Simulation summary

When Cr23C6 (space group Fm-3m, cubic) is calculated with PBEsol+DMFT, the largest paramagnetic-state d-shell local moment at long times is 0.462 Bohr magnetons and the maximum short-time (τ = 0) d-shell moment is 2.077 Bohr magnetons.